Calculated properties

[r2SCAN meta-GGA] B4 Ge1 Zn1 (space group Pmmm), constrained to the ZnB4Pb lattice: density of states within about 0.2 eV of the Fermi level = 0.271 states/eV per atom
[PET-MAD-S 1.6 (machine-learned potential)] Ge1 Si4 Sn1 (space group Imm2), +1.5% isotropic strain within the (001) plane: volume = 23 Å³/atom
[rigid-ion Morse (force field)] Ge1 O6 Si1 Sn1 (space group P1), +0.8% isotropic strain within the (010) plane: volume = 16 Å³/atom
[PBEsol+U] O4 Ti1 V1 (space group Cm): largest spin moment on one atom = 1.041 μB